Simulation summary

Q: What does RPBE give for the selenium–oxygen complex (Se_S–O_S) in 2H-molybdenum disulfide (space group P63/mmc, No. 194) (2H, exp. lattice, Q = 0, C1 point symmetry)?
A: The mean separation of the defect's oxygen atom from 3 neighbouring molybdenum atoms is 2.078 Å.